| crystal | space group | case | theory | remark | result |
|---|---|---|---|---|---|
| β-N4Si3 | - | pair made of a Si antisite on the N site and a Si antisite on the N site, in its lowest form at each charge | hybrid DFT (HSE06) | not checked against measurements | change in defect formation energy at -1.5% volumetric strain under hydrostatic deformation, charge state 0 773 meV; change in defect formation energy at +1.5% volumetric strain under hydrostatic deformation, charge state 0 -768 meV; ΔE_form (-2% biaxial strain, (001) plane, q = 0) 2293 meV; ΔE_form (+2% biaxial strain, (001) plane, q = 0) -2396 meV; ΔE_form (-1% strain, uniaxial stress ∥ [100], q = 0, most stable orientation) 332 meV; ΔE_form (+1% strain, uniaxial stress ∥ [100], q = 0, most stable orientation) -347 meV |
| zinc-blende InP | F-43m, cubic | pair made of a missing In atom and S incorporated on the P sublattice, in its lowest form at each charge | hybrid DFT (HSE06) | the spin is unsure | change in defect formation energy at -1.5% volumetric strain under hydrostatic deformation, charge state 0 -52 meV; change in defect formation energy at +1.5% volumetric strain under hydrostatic deformation, charge state 0 25 meV; E_f(ε) − E_f(0) for charge state q = 0, biaxial strain ε = +2% in the (001) plane, most favorable orientation -19 meV; ΔE_form (-1% strain, uniaxial stress ∥ [110], q = 0, most stable orientation) -38 meV; ΔE_form (+1% strain, uniaxial stress ∥ [110], q = 0, most stable orientation) -16 meV |
| alpha-quartz SiO2 | P3221 | B on Si's site next to Sn on Si's site, in its lowest form at each charge | hybrid DFT (HSE06) | not checked against measurements | E_f(strained) − E_f(unstrained) for q = -1 at EF = E_VBM, hydrostatic ΔV/V0 = -1.5% -7 meV; E_f(strained) − E_f(unstrained) for q = -1 at EF = E_VBM, hydrostatic ΔV/V0 = +1.5% 8 meV; strain-induced shift in formation energy under -2% in-plane biaxial strain on (001), q = -1, EF = E_VBM 11 meV; strain-induced shift in formation energy under +2% in-plane biaxial strain on (001), q = -1, EF = E_VBM -14 meV; formation enthalpy change of the defect in charge state -1 with uniaxial loading along [100] to -1% strain, preferred orientation, Fermi energy at the valence-band edge -38 meV; formation enthalpy change of the defect in charge state -1 with uniaxial loading along [100] to +1% strain, preferred orientation, Fermi energy at the valence-band edge -40 meV |
| CaF2 | Fm-3m, cubic | pair made of a missing Ca atom and La incorporated on the Ca sublattice, in its lowest form at each charge | hybrid DFT (HSE06) | the supercell may bias an open shell's anisotropy; not checked against measurements | change in defect formation energy at -1.5% volumetric strain under hydrostatic deformation, charge state 0 123 meV; change in defect formation energy at +1.5% volumetric strain under hydrostatic deformation, charge state 0 -129 meV; E_f(ε) − E_f(0) for charge state q = 0, biaxial strain ε = -2% in the (001) plane, most favorable orientation 177 meV; E_f(ε) − E_f(0) for charge state q = 0, biaxial strain ε = +2% in the (001) plane, most favorable orientation -354 meV; ΔE_form (-1% strain, uniaxial stress ∥ [110], q = 0, most stable orientation) 24 meV; ΔE_form (+1% strain, uniaxial stress ∥ [110], q = 0, most stable orientation) -53 meV |
| CuAu-type As2GaIn | - | pair made of a missing Ga atom and S incorporated on the As sublattice, an ordered alloy, in its lowest form at each charge | hybrid DFT (HSE06) | not checked against measurements | change in defect formation energy at -1.5% volumetric strain under hydrostatic deformation, charge state 0 -62 meV; change in defect formation energy at +1.5% volumetric strain under hydrostatic deformation, charge state 0 26 meV; ΔE_form (+2% biaxial strain, (001) plane, q = 0) -86 meV; change in defect formation energy at -1% strain under uniaxial stress along [100] of the tetragonal cell for charge state 0, most favorable orientation -26 meV; change in defect formation energy at +1% strain under uniaxial stress along [100] of the tetragonal cell for charge state 0, most favorable orientation -36 meV |
| 3C-CSi | F-43m, cubic | pair made of a missing Si atom and a C antisite on the Si site, in its lowest form at each charge | hybrid DFT (HSE06) | the spin is unsure; not checked against measurements | change in defect formation energy at -1.5% volumetric strain under hydrostatic deformation, charge state 0 -155 meV; change in defect formation energy at +1.5% volumetric strain under hydrostatic deformation, charge state 0 135 meV; E_f(ε) − E_f(0) for charge state q = 0, biaxial strain ε = -2% in the (001) plane, most favorable orientation -424 meV; E_f(ε) − E_f(0) for charge state q = 0, biaxial strain ε = +2% in the (001) plane, most favorable orientation 53 meV; ΔE_form (-1% strain, uniaxial stress ∥ [110], q = 0, most stable orientation) -110 meV; ΔE_form (+1% strain, uniaxial stress ∥ [110], q = 0, most stable orientation) -3 meV |
| rhombohedral LaAlO3 | R-3c | Si on Al's site next to interstitial H, in its lowest form at each charge | hybrid DFT (HSE06) | rough, as the host's stress is far from linear; not checked against measurements | change in defect formation energy at -1.5% volumetric strain under hydrostatic deformation, charge state 0 66 meV; change in defect formation energy at +1.5% volumetric strain under hydrostatic deformation, charge state 0 -75 meV; ΔE_form (+2% biaxial strain, (001) plane, q = 0) -274 meV; ΔE_form (-1% strain, uniaxial stress ∥ [100], q = 0, most stable orientation) -77 meV |
| Si2N2O | Cmc21 | B on Si's site next to a vacancy of O, in its lowest form at each charge | hybrid DFT (HSE06) | not checked against measurements | E_f(strained) − E_f(unstrained) for q = +1 at EF = E_VBM, hydrostatic ΔV/V0 = -1.5% -51 meV; E_f(strained) − E_f(unstrained) for q = +1 at EF = E_VBM, hydrostatic ΔV/V0 = +1.5% 39 meV; strain-induced shift in formation energy under -2% in-plane biaxial strain on (001), q = +1, EF = E_VBM -124 meV; strain-induced shift in formation energy under +2% in-plane biaxial strain on (001), q = +1, EF = E_VBM -56 meV; change in defect formation energy at -1% strain under uniaxial stress along [100], charge state +1, Fermi level at the VBM -25 meV; change in defect formation energy at +1% strain under uniaxial stress along [100], charge state +1, Fermi level at the VBM 5 meV |
| zinc-blende GaSb | F-43m | S on Sb's site, in its lowest form at each charge | hybrid DFT (HSE06) | not checked against measurements | E_f(strained) − E_f(unstrained) for q = +1 at EF = E_VBM, hydrostatic ΔV/V0 = -1.5% -63 meV; E_f(strained) − E_f(unstrained) for q = +1 at EF = E_VBM, hydrostatic ΔV/V0 = +1.5% 59 meV; strain-induced shift in formation energy under -2% in-plane biaxial strain on (001), q = +1, EF = E_VBM -25 meV; strain-induced shift in formation energy under +2% in-plane biaxial strain on (001), q = +1, EF = E_VBM 224 meV; change in defect formation energy at -1% strain under uniaxial stress along [110], charge state +1, Fermi level at the VBM 36 meV; change in defect formation energy at +1% strain under uniaxial stress along [110], charge state +1, Fermi level at the VBM 55 meV |
| diamond (C) | - | pair made of substitutional O and substitutional Mg, in its lowest form at each charge | hybrid DFT (HSE06) | - | E_f(strained) − E_f(unstrained) for q = -1 at EF = E_VBM, hydrostatic ΔV/V0 = -1.5% 541 meV; E_f(strained) − E_f(unstrained) for q = -1 at EF = E_VBM, hydrostatic ΔV/V0 = +1.5% -534 meV; E_f(ε) − E_f(0) for charge state q = -1 with EF at the VBM, biaxial strain ε = -2% in the (001) plane, most favorable orientation 746 meV; E_f(ε) − E_f(0) for charge state q = -1 with EF at the VBM, biaxial strain ε = +2% in the (001) plane, most favorable orientation -1699 meV; formation enthalpy change of the defect in charge state -1 with uniaxial loading along [110] to -1% strain, preferred orientation, Fermi energy at the valence-band edge 158 meV; formation enthalpy change of the defect in charge state -1 with uniaxial loading along [110] to +1% strain, preferred orientation, Fermi energy at the valence-band edge -498 meV |
| bixbyite In2O3 | - | pair made of Ti incorporated on the In sublattice and N incorporated on the O sublattice, in its lowest form at each charge | hybrid DFT (HSE06) | not checked against measurements | E_f(strained) − E_f(unstrained) for q = +2 at EF = E_VBM, hydrostatic ΔV/V0 = -1.5% -46 meV; E_f(strained) − E_f(unstrained) for q = +2 at EF = E_VBM, hydrostatic ΔV/V0 = +1.5% 40 meV; E_f(ε) − E_f(0) for charge state q = +2 with EF at the VBM, biaxial strain ε = -2% in the (001) plane, most favorable orientation -103 meV; E_f(ε) − E_f(0) for charge state q = +2 with EF at the VBM, biaxial strain ε = +2% in the (001) plane, most favorable orientation 28 meV; formation enthalpy change of the defect in charge state +2 with uniaxial loading along [110] to -1% strain, preferred orientation, Fermi energy at the valence-band edge -39 meV; formation enthalpy change of the defect in charge state +2 with uniaxial loading along [110] to +1% strain, preferred orientation, Fermi energy at the valence-band edge -16 meV |
| α-Al2O3 | R-3c, rhombohedral | pair made of Si incorporated on the Al sublattice and Ca incorporated on the Al sublattice, in its lowest form at each charge | hybrid DFT (HSE06) | not checked against measurements | change in defect formation energy at -1.5% volumetric strain under hydrostatic deformation, charge state 0 210 meV; change in defect formation energy at +1.5% volumetric strain under hydrostatic deformation, charge state 0 -207 meV; ΔE_form (-2% biaxial strain, (001) plane, q = 0) 568 meV; ΔE_form (+2% biaxial strain, (001) plane, q = 0) -551 meV; ΔE_form (-1% strain, uniaxial stress ∥ [100], q = 0, most stable orientation) 96 meV; ΔE_form (+1% strain, uniaxial stress ∥ [100], q = 0, most stable orientation) -100 meV |
| zincite (OZn) | - | pair made of Sn incorporated on the Zn sublattice and Li incorporated on the Zn sublattice, in its lowest form at each charge | hybrid DFT (HSE06) | not checked against measurements | E_f(strained) − E_f(unstrained) for q = +1 at EF = E_VBM, hydrostatic ΔV/V0 = -1.5% 97 meV; E_f(strained) − E_f(unstrained) for q = +1 at EF = E_VBM, hydrostatic ΔV/V0 = +1.5% -106 meV; strain-induced shift in formation energy under -2% in-plane biaxial strain on (001), q = +1, EF = E_VBM 297 meV; strain-induced shift in formation energy under +2% in-plane biaxial strain on (001), q = +1, EF = E_VBM -318 meV; formation enthalpy change of the defect in charge state +1 with uniaxial loading along [100] to -1% strain, preferred orientation, Fermi energy at the valence-band edge 58 meV; formation enthalpy change of the defect in charge state +1 with uniaxial loading along [100] to +1% strain, preferred orientation, Fermi energy at the valence-band edge -29 meV |
| wurtzite GaN | P63mc | Sn on Ga's site next to interstitial F, in its lowest form at each charge | hybrid DFT (HSE06) | not checked against measurements | E_f(strained) − E_f(unstrained) for q = +1 at EF = E_VBM, hydrostatic ΔV/V0 = -1.5% 324 meV; E_f(strained) − E_f(unstrained) for q = +1 at EF = E_VBM, hydrostatic ΔV/V0 = +1.5% -313 meV; strain-induced shift in formation energy under -2% in-plane biaxial strain on (001), q = +1, EF = E_VBM 543 meV; strain-induced shift in formation energy under +2% in-plane biaxial strain on (001), q = +1, EF = E_VBM -376 meV; formation enthalpy change of the defect in charge state +1 with uniaxial loading along [100] to -1% strain, preferred orientation, Fermi energy at the valence-band edge 119 meV; formation enthalpy change of the defect in charge state +1 with uniaxial loading along [100] to +1% strain, preferred orientation, Fermi energy at the valence-band edge -68 meV |
| rutile O2Sn | - | Sc incorporated on the Sn sublattice, in its lowest form at each charge | hybrid DFT (HSE06) | not checked against measurements | E_f(strained) − E_f(unstrained) for q = -1 at EF = E_VBM, hydrostatic ΔV/V0 = -1.5% 48 meV; E_f(strained) − E_f(unstrained) for q = -1 at EF = E_VBM, hydrostatic ΔV/V0 = +1.5% -48 meV; strain-induced shift in formation energy under -2% in-plane biaxial strain on (001), q = -1, EF = E_VBM 94 meV; strain-induced shift in formation energy under +2% in-plane biaxial strain on (001), q = -1, EF = E_VBM -82 meV; change in defect formation energy at -1% strain under uniaxial stress along [100], charge state -1, Fermi level at the VBM 11 meV; change in defect formation energy at +1% strain under uniaxial stress along [100], charge state -1, Fermi level at the VBM -8 meV |
| monoclinic HfO2 | P21/c | C on O's site next to Lu on Hf's site, in its lowest form at each charge | hybrid DFT (HSE06) | not checked against measurements | E_f(strained) − E_f(unstrained) for q = +3 at EF = E_VBM, hydrostatic ΔV/V0 = -1.5% 162 meV; E_f(strained) − E_f(unstrained) for q = +3 at EF = E_VBM, hydrostatic ΔV/V0 = +1.5% -209 meV; strain-induced shift in formation energy under -2% in-plane biaxial strain on (001), q = +3, EF = E_VBM 199 meV; strain-induced shift in formation energy under +2% in-plane biaxial strain on (001), q = +3, EF = E_VBM -381 meV; change in defect formation energy at -1% strain under uniaxial stress along [100], charge state +3, Fermi level at the VBM -17 meV; change in defect formation energy at +1% strain under uniaxial stress along [100], charge state +3, Fermi level at the VBM 3 meV |
| monoclinic ZrO2 | P21/c | C on O's site next to Ti on Zr's site, in its lowest form at each charge | hybrid DFT (HSE06) | not checked against measurements | E_f(strained) − E_f(unstrained) for q = +2 at EF = E_VBM, hydrostatic ΔV/V0 = -1.5% -57 meV; E_f(strained) − E_f(unstrained) for q = +2 at EF = E_VBM, hydrostatic ΔV/V0 = +1.5% 29 meV; strain-induced shift in formation energy under -2% in-plane biaxial strain on (001), q = +2, EF = E_VBM -262 meV; strain-induced shift in formation energy under +2% in-plane biaxial strain on (001), q = +2, EF = E_VBM 51 meV; change in defect formation energy at -1% strain under uniaxial stress along [100], charge state +2, Fermi level at the VBM -13 meV; change in defect formation energy at +1% strain under uniaxial stress along [100], charge state +2, Fermi level at the VBM 8 meV |
| wurtzite AlN | P63mc | S on N's site next to a vacancy of Al, in its lowest form at each charge | hybrid DFT (HSE06) | not checked against measurements | E_f(strained) − E_f(unstrained) for q = -2 at EF = E_VBM, hydrostatic ΔV/V0 = -1.5% 228 meV; E_f(strained) − E_f(unstrained) for q = -2 at EF = E_VBM, hydrostatic ΔV/V0 = +1.5% -239 meV; strain-induced shift in formation energy under -2% in-plane biaxial strain on (001), q = -2, EF = E_VBM 852 meV; strain-induced shift in formation energy under +2% in-plane biaxial strain on (001), q = -2, EF = E_VBM -978 meV; formation enthalpy change of the defect in charge state -2 with uniaxial loading along [100] to -1% strain, preferred orientation, Fermi energy at the valence-band edge 159 meV; formation enthalpy change of the defect in charge state -2 with uniaxial loading along [100] to +1% strain, preferred orientation, Fermi energy at the valence-band edge -190 meV |
| sphalerite TeZn | - | Ti incorporated on the Zn sublattice, in its lowest form at each charge | hybrid DFT (HSE06) | not checked against measurements | E_f(strained) − E_f(unstrained) for q = +1 at EF = E_VBM, hydrostatic ΔV/V0 = -1.5% 57 meV; E_f(strained) − E_f(unstrained) for q = +1 at EF = E_VBM, hydrostatic ΔV/V0 = +1.5% -54 meV; E_f(ε) − E_f(0) for charge state q = +1 with EF at the VBM, biaxial strain ε = -2% in the (001) plane, most favorable orientation 98 meV; E_f(ε) − E_f(0) for charge state q = +1 with EF at the VBM, biaxial strain ε = +2% in the (001) plane, most favorable orientation 9 meV; formation enthalpy change of the defect in charge state +1 with uniaxial loading along [110] to -1% strain, preferred orientation, Fermi energy at the valence-band edge 58 meV; formation enthalpy change of the defect in charge state +1 with uniaxial loading along [110] to +1% strain, preferred orientation, Fermi energy at the valence-band edge 4 meV |
| zinc-blende GaP | - | pair made of a missing Ga atom and Te incorporated on the P sublattice, in its lowest form at each charge | hybrid DFT (HSE06) | the spin is unsure; not checked against measurements | change in defect formation energy at -1.5% volumetric strain under hydrostatic deformation, charge state 0 24 meV; change in defect formation energy at +1.5% volumetric strain under hydrostatic deformation, charge state 0 -41 meV; E_f(ε) − E_f(0) for charge state q = 0, biaxial strain ε = +2% in the (001) plane, most favorable orientation -145 meV; ΔE_form (-1% strain, uniaxial stress ∥ [110], q = 0, most stable orientation) -11 meV; ΔE_form (+1% strain, uniaxial stress ∥ [110], q = 0, most stable orientation) -43 meV |
| cubic AsGa | - | pair made of S incorporated on the As sublattice and C incorporated on the As sublattice, in its lowest form at each charge | hybrid DFT (HSE06) | - | change in defect formation energy at -1.5% volumetric strain under hydrostatic deformation, charge state 0 -212 meV; change in defect formation energy at +1.5% volumetric strain under hydrostatic deformation, charge state 0 201 meV; E_f(ε) − E_f(0) for charge state q = 0, biaxial strain ε = -2% in the (001) plane, most favorable orientation -342 meV; E_f(ε) − E_f(0) for charge state q = 0, biaxial strain ε = +2% in the (001) plane, most favorable orientation 279 meV; ΔE_form (-1% strain, uniaxial stress ∥ [110], q = 0, most stable orientation) -86 meV; ΔE_form (+1% strain, uniaxial stress ∥ [110], q = 0, most stable orientation) 61 meV |